Computed values

In3O3(BO3) in R3; an optimally tuned hybrid (PBE-based); tuned short-range exact-exchange admixture: 24.6 %; quadratic spread of the Wannier function used to tune the functional: 0.98 Å²